{"formula": "vitreous GeS2", "case": "reaction Ge-S + HBr → Ge-Br + H-S of one molecule with one Ge-S bond, site selected as typical, Ge–S distance 2.21 Å, first shell of 4 S for the attacked Ge and 2 Ge for the leaving S, Ge–S–Ge = 98°", "xc": "r2SCAN on r2SCAN+rVV10 geometries", "remark": "barely checked against measurements; a learned potential made the glass; probably about 0.2 eV too low, to judge by coupled cluster on molecules; leaves out any barrier to the bond's final parting", "energy of the transition state with respect to the separated reactants (free molecule and glass) [eV]": 1.42, "reaction barrier measured from the molecule's most stable state beside the bond [eV]": 0.69}
{"formula": "GeTe", "sg": "R3m", "case": "polar rhombohedral structure, in hydrostatic tension", "xc": "r2SCAN", "hydrostatic stress σh (tension positive) at 0.8% average linear strain [GPa]": 0.59, "hydrostatic stress σh (tension positive) at 2% average linear strain [GPa]": 1.26, "hydrostatic stress σh (tension positive) at 3% average linear strain [GPa]": 1.55, "hydrostatic stress σh (tension positive) at 3.5% average linear strain [GPa]": 1.64, "hydrostatic stress σh (tension positive) at 4% average linear strain [GPa]": 1.67, "hydrostatic stress σh (tension positive) at 4.4% average linear strain [GPa]": 1.70}
{"formula": "the reaction Al(CH3)ClF* → AlClF* + CH3* on Al-terminated D023-ZrAl3(110)", "xc": "harmonic transition-state theory on rev-vdW-DF2", "remark": "this method missed its lab check on barriers", "200 °C forward rate constant, log10(k/s⁻¹)": 8.5, "300 °C forward rate constant, log10(k/s⁻¹)": 9.2, "400 °C forward rate constant, log10(k/s⁻¹)": 9.6, "log10(k_rev/s⁻¹) at 300 °C, per site at unit coverages": 12.2, "log10 of the reactive sticking coefficient at 300 °C": 0.0}
{"formula": "non-crystalline Ga-Zn oxide of metal composition Ga:Zn = 1:1", "case": "O atom (of those within 4 Å) whose 1s level changes most at an O vacancy (charge 0)", "xc": "r2SCAN with half a core hole", "remark": "such values missed their lab check; a learned potential made the glass; some sites include a lasting rearrangement of the glass", "chemical shift of the O K-edge NEXAFS onset from the same atom's defect-free value, mean across 32 sites [eV]": -0.39, "defect-induced shift of the O K-edge XAS onset for the same atom (lowest of 32 sites) [eV]": -0.98, "O K-edge absorption onset shift relative to the same atom without the defect, maximum over 32 sites [eV]": 0.96, "standard deviation (1σ) of the O K-edge absorption onset shift over 32 sites [eV]": 0.42, "shift in the O K-edge absorption threshold from that of the same atom with no defect, average of the 10 sites with bonds to 2 gallium and 1 zinc atoms [eV]": -0.59, "shift in the O K-edge absorption threshold from that of the same atom with no defect, average of the 6 sites with bonds to 2 gallium and 2 zinc atoms [eV]": -0.21}
{"formula": "amorphous Ga2O3", "case": "Ga atom (neighbours O at 1.77, 1.81, 1.86 and 1.90 Å; nearest metal Ga at 2.82 Å; 5.41 Å from the defect) at an O vacancy holding one H (charge 0; as H on metal; the missing O was bonded to 3 Ga; nearest metals Ga at 1.5 Å, Ga at 2.0 Å, Ga at 3.0 Å, Ga at 3.2 Å and Ga at 3.3 Å)", "xc": "r2SCAN", "remark": "a learned potential made the glass; this form is never the stable one in HSE06", "integrated s spin density within the atom's PAW sphere [electrons]": 0.003, "p-projected spin density integrated over the atomic PAW sphere [electrons]": 0.002, "d spin density integrated over the atom's PAW sphere [electrons]": 0.000}
{"formula": "SiC", "sg": "F-43m", "case": "Cu on Si's site at the C core of the 90° Shockley partial, Burgers vector 1/6⟨112⟩, line along ⟨110⟩, glide plane (111), core structure: glide set, with the double-period reconstruction, one defect per 12.3 Å of line", "xc": "HSE06 on r2SCAN geometries", "remark": "the same calculation in r2SCAN missed its lab check in Si", "defect–dislocation interaction energy at defect charge q = 0, with attraction counted as positive [eV]": 1.77, "defect–dislocation interaction energy at defect charge q = +1, with attraction counted as positive [eV]": 2.22, "defect–dislocation interaction energy at defect charge q = -1, with attraction counted as positive [eV]": 1.83}
{"formula": "isolated Co atom on a suspended pristine 1T-ZrS2 monolayer", "xc": "r2SCAN+rVV10", "remark": "this method missed its lab check", "formation energy at the most stable site, referenced to bulk Co [eV]": 0.99}
{"formula": "clean InP(110) slab", "case": "C atom (in C2H6Al; bonded to 3 H and Al; C-Al 1.95 Å) of the adsorbed product of the step AlMe3 → AlMe2* + Me*, coverage 0.68 × 10¹⁴ cm⁻²", "xc": "HSE06 ΔSCF on r2SCAN+rVV10 geometries", "remark": "its lab check passed, but had no case like this; the product may have lower forms", "C 1s BE (vs. E_vac of the adsorbate-free surface, one-point calibration to experiment) [eV]": 288.27}
{"formula": "near-interface V_O–H complex for SiO2 on Si0.75Ge0.25(001) pseudomorphically strained to Si", "case": "5.6 Å into the a-SiO2 from interface 1", "xc": "r2SCAN", "remark": "one site in one model; one charge is only metastable; a lower electronic state wasn't relaxed; the same calculation in HSE06 missed its lab check", "defect transition level (0/-1) above EV of Si0.75Ge0.25 [eV]": 1.22}
{"formula": "vitreous TiSi2O6", "case": "reaction Si-O + H2O → Si-OH + H-O of one molecule with one Si-O bond, site selected as typical, Si–O distance 1.61 Å, first shell of 4 O for the attacked Si and 2 Si for the leaving O, Si–O–Si = 155°", "xc": "r2SCAN+rVV10", "remark": "this method missed its lab check on reaction energies; a learned potential made the glass; other bonds change too; the search is unsure in glasses with a metal", "energy of the product minus that of the free molecule plus the empty glass [eV]": -0.19}
{"formula": "the gas-phase ion-pair formation e⁻ + SiCl3(NMe2) → SiCl3⁻ + NMe2⁺ (rearranged) + e⁻", "xc": "B2GP-PLYP-D3(BJ)//ωB97X-D3(BJ)", "remark": "not checked against measurements", "0 K thermochemical threshold energy [eV]": 7.04}
{"formula": "surface-fluorinated monoclinic HfO2(-111) (F coverage: 18.3 atoms/nm²)", "case": "ligand transfer F* + SiH4 → H* + SiH3F, which hands H to a top Hf atom (originally bonded to 5 F and 3 O), 1.31 nm² surface cell", "xc": "rev-vdW-DF2//r2SCAN+rVV10", "remark": "r2SCAN+rVV10 missed its lab check on barriers; the starting site has a lower form; the surface is metastable, as it has a lower form", "reaction barrier with respect to the adsorbed reactant [eV]": 1.07, "transition-state energy relative to the separated reactants [eV]": 0.86, "reverse barrier height referenced to the adsorbed products [eV]": 0.04}
{"formula": "anatase titania", "sg": "I4_1/amd", "case": "substitutional magnesium impurity at the titanium site (Mg_Ti), N↑ − N↓ equivalent to 1 μB at q = +1 and 0 μB at q = 0", "xc": "HISS", "remark": "the same atoms are lower as another defect; such values missed their lab check", "vertical transition energy for radiative electron capture, initial charge state +1 [eV]": 1.29}
{"formula": "α-cristobalite SiO2(101) with a single-silanol density of 4.9 nm⁻²", "case": "band of the C-O stretch of O bonded to C and Hf (mixed with the rock of CH3 bonded to C; the lower in wavenumber of 2 such; 2 modes per cell) at the reacting site after the step O-H* + Hf(OiPr)4 → O-Hf(OiPr)3* + iPrOH, cell area 1.6 nm²", "xc": "PBEsol", "remark": "another conformer than in r2SCAN+rVV10; the product may have lower forms", "average length of the bonds undergoing the stretching vibration [Å]": 1.421}
{"formula": "layered hexagonal (held flat) GaN with Zn on 8.33% of the cation sites and Hf on 8.33% of the cation sites", "case": "clamped to the wurtzite phase's (0001) plane at 0% biaxial strain, one quasi-random Ga40Zn4Hf4N48 cell", "xc": "HSE06 on r2SCAN+rVV10 geometries", "remark": "this method missed its lab check", "computed bandgap (counting any defect levels) [eV]": 2.74}
{"formula": "clean Rh(111)", "case": "C atom (in C2H4; bonded to 2 H and C, and to Rh of the surface; one of 2 alike) of the adsorbed product of the step Et* → CH2=CH2* + H* (earlier: Et is adsorbed alone), coverage 1.01 × 10¹⁴ cm⁻²", "xc": "r2SCAN ΔSCF on r2SCAN+rVV10 geometries", "remark": "the product may have lower forms", "EB(C 1s) (EF = 0, calibrated to one experimental line) [eV]": 283.75}
{"formula": "prereaction complex for the ligand exchange Hf(CH3)3F(g) + Al(CH3)3(g) → Hf(CH3)4(g) + Al(CH3)2F(g)", "case": "multiplicity = 1", "xc": "PW6B95-D3(BJ)//ωB97X-D3(BJ)", "remark": "not checked against measurements", "enthalpy minus the summed enthalpies of the isolated reactants, all at 298 K [kJ mol⁻¹]": -78.6}
{"formula": "SiHI2* on Si-terminated TaSi2(10-12) precovered by CH3* at 7.9 nm⁻²", "case": "surface cell area 1.53 nm²", "xc": "optB88-vdW//rev-vdW-DF2", "remark": "the same calculation in rev-vdW-DF2 missed its lab check on clean surfaces; the surface itself rearranges; the layer has a lower arrangement that the search missed", "reaction energy to form it from the gases HI, SiH4 and H2 [eV]": -2.12}
{"formula": "Si(OH)2-O Si-O bond of the ring Si(OH)2O(SiH2O)2 (a strained SiO2 cluster model) cleaved by HF with HCl in water", "case": "3 extra explicit H2O, [preassociated etchant] = 1 M, associative alternative to the lowest-energy path found", "xc": "r2SCAN-D4/SMD//B3LYP-D4", "remark": "this method missed its lab check", "Δ‡G at 25 °C (greatest increase from the reactants or any preceding local minimum) [kJ mol⁻¹]": 59.8}
{"formula": "near-interface Ge dangling bond backed by three O, GeO2 on Ge(110)", "case": "2.0 Å into the amorphous GeO2 from interface 2, total charge 0, reaction: Ge• + H2 → Ge-H + H", "xc": "HISS + transition-state theory with a kT/h prefactor", "remark": "one path at one site in one model; not checked against measurements", "decadic logarithm of the forward rate constant in 1/s, corrected for zero-point energy, at 125 °C": 1.1, "decadic logarithm of the forward rate constant in 1/s, corrected for zero-point energy, at 400 °C": 6.2}
{"formula": "vacancy on an O site with F incorporated, near the interface of SiO2 on Si(001) (structure model 3)", "case": "1.8 Å into the a-SiO2 from interface 1", "xc": "r2SCAN", "remark": "one site in one model; one charge is only metastable; its depth differs with its charge; the same calculation in HSE06 missed its lab check", "ε(0/-1) − E_VBM, Si [eV]": 0.80}
{"formula": "amorphous In-Ga oxide (In:Ga = 1:2)", "case": "O atom (bonded to 1 In and 3 Ga; 2.41 Å from the defect) at interstitial H (charge +1; as a hydroxyl; nearest metals Ga at 2.4 Å, Ga at 2.5 Å, In at 2.5 Å, Ga at 2.6 Å and In at 2.8 Å)", "xc": "r2SCAN", "remark": "not checked against measurements; a learned potential made the glass; without the cell's charged background, about 0.2 eV higher per unit of positive charge; with the core hole its sign may differ", "O 1s binding energy shift in the initial-state approximation, relative to the O mean in the pristine film [eV]": 0.68, "initial-state O 1s core-level binding energy shift relative to the same atom in the defect-free structure [eV]": 0.03}
{"formula": "amorphous Ga-Zn oxide (Ga:Zn = 2:1)", "case": "O atom (bonded to 2 Ga and 2 Zn; 3.01 Å from the defect) at an O vacancy (charge 0; the missing O was bonded to 2 Ga and 1 Zn; nearest metals Ga at 1.5 Å, Ga at 1.6 Å, Zn at 1.6 Å, Zn at 3.7 Å and Ga at 3.8 Å)", "xc": "r2SCAN", "remark": "such values missed their lab check; a learned potential made the glass", "¹⁷O quadrupolar coupling constant C_Q [MHz]": 4.83, "EFG asymmetry parameter η": 0.51}
{"formula": "vitreous ZrSiO4", "case": "reaction Zr-O + NH3 → Zr-NH2 + H-O of one molecule with one Zr-O bond, transition state of the reaction at one 1.98 Å bond chosen for a low-energy saddle point, where the Zr under attack has 6 O neighbours and the leaving O has 2 Zr, its other bond lying at 103° to this one", "xc": "r2SCAN+rVV10", "remark": "a learned potential made the glass; other bonds change too; the attacked bond doesn't fully break", "net Bader charge of the zirconium atom under attack [e]": 2.69, "partial charge (Bader) on the leaving O [e]": -1.29, "Bader charge of the molecule-derived N [e]": -1.36, "Bader charge of the transferred hydrogen [e]": 0.61}